DFT results

Task: estimate the r²SCAN result for Co2Ni3Pt4 in C2/m.
Answer: mean Bader atomic volume of cobalt 10.4 Å³, mean Bader atomic volume of nickel 10.3 Å³ and mean Bader atomic volume of platinum 16.4 Å³

Q: What does r²SCAN give for Sc₂PdZn in #225?
A: The mean Bader atomic volume of scandium is 11.5 Å³, the mean Bader atomic volume of palladium is 27.7 Å³ and the mean Bader atomic volume of zinc is 22.0 Å³.

Task: estimate the r²SCAN result for Ca2MnN3 in C2/c.
Answer: mean Bader atomic volume of calcium 12.3 Å³, mean Bader atomic volume of manganese 8.1 Å³ and mean Bader atomic volume of nitrogen 15.9 Å³

Q: What does r²SCAN give for CrNi₁₂Cu₃ in #123?
A: The mean Bader atomic volume of chromium is 9.6 Å³, the mean Bader atomic volume of nickel is 10.9 Å³ and the mean Bader atomic volume of copper is 10.5 Å³.

Q: What does r2SCAN+rVV10 give for C₂₀H₁₀N₄O₄ in #64?
A: The mean Bader atomic volume of carbon is 9.4 Å³, the mean Bader atomic volume of hydrogen is 6.1 Å³, the mean Bader atomic volume of oxygen is 16.8 Å³ and the mean Bader atomic volume of nitrogen is 13.7 Å³.

Task: estimate the r2SCAN+rVV10 result for CaY₂Po₄ in #10.
Answer: mean Bader atomic volume of calcium 15.1 Å³, mean Bader atomic volume of yttrium 17.2 Å³ and mean Bader atomic volume of polonium 51.2 Å³

Task: estimate the r²SCAN result for Hf₃FeSi₃ in #12.
Answer: mean Bader atomic volume of hafnium 14.4 Å³, mean Bader atomic volume of iron 13.4 Å³ and mean Bader atomic volume of silicon 18.4 Å³

Task: estimate the r²SCAN result for Zr₃Al in #194.
Answer: mean Bader atomic volume of zirconium 20.2 Å³ and mean Bader atomic volume of aluminum 23.6 Å³

Task: estimate the r²SCAN result for Mg2PtSn2 in C2/m.
Answer: mean Bader atomic volume of magnesium 7.2 Å³, mean Bader atomic volume of platinum 33.1 Å³ and mean Bader atomic volume of tin 31.3 Å³

Task: estimate the r²SCAN result for SrBi(BO3)2 in C2/c.
Answer: mean Bader atomic volume of strontium 17.0 Å³, mean Bader atomic volume of bismuth 16.1 Å³, mean Bader atomic volume of boron 1.7 Å³ and mean Bader atomic volume of oxygen 16.0 Å³

Q: What does r²SCAN give for Sc5Ru6Sb in Immm?
A: The mean Bader atomic volume of scandium is 9.9 Å³, the mean Bader atomic volume of ruthenium is 21.2 Å³ and the mean Bader atomic volume of antimony is 18.2 Å³.

Q: What does r2SCAN+rVV10 give for Ba₂CdAsP in #36?
A: The mean Bader atomic volume of barium is 29.2 Å³, the mean Bader atomic volume of cadmium is 23.1 Å³, the mean Bader atomic volume of arsenic is 37.2 Å³ and the mean Bader atomic volume of phosphorus is 37.5 Å³.